Calculated properties

| Formula | System | Method | Remark | Result |
|---|---|---|---|---|
| W(100) without adsorbates | one impact of a neutral 15 eV He atom, normally incident, aimed 1.45 Å from one top-layer W atom and 1.70 Å from another, substrate temperature 0 K, depths relative to the highest substrate atom, negative above it | r2SCAN molecular dynamics | one trajectory, not a mean | Ek(slab) after 17 fs 0.36 eV; Ek(slab) after 18.9 fs 0.81 eV; Ek(slab) after 27.5 fs 2.38 eV; Ek(slab) after 33.5 fs 2.33 eV; Ek(slab) after 41.7 fs 1.93 eV; Ek(slab) after 47 fs 1.65 eV |
| Pt(111) without adsorbates | one impact of a neutral 14.3 eV Xe atom, target at 0 K, bombarded at 45° to the normal, line of incidence 1.63 and 1.95 Å from two Pt atoms in the top surface plane, depth zero at the highest host atom, negative on the vacuum side | r2SCAN molecular dynamics | one trajectory, not a mean | Ek(slab) after 296.7 fs 2.25 eV |